DFT results

We ran BLYP on the (101̄1) PbHfO₃ surface [#148] (13.9 Å slab) and found that its electron affinity χ is 2.44 eV. We ran PET-OMat-S (machine-learned potential) on a Lu atom occupying a Th lattice site in CaLa₂ThN₄ [#139] (site fraction 1/4) and found that its substitution energy E_sub is 1.14 eV. When the (110) Co₃Cu₂Al₈ surface [#65] (6.5 Å slab) is calculated with r2SCAN+rVV10, the WF is 4.33 eV. When a neutral As-on-Co antisite in CoNiAs [#62] (24-atom supercell, elemental reference states) is calculated with HSE (remark: doubtful: it includes the strain energy of another functional's geometry), the ΔEf is 3.21 eV.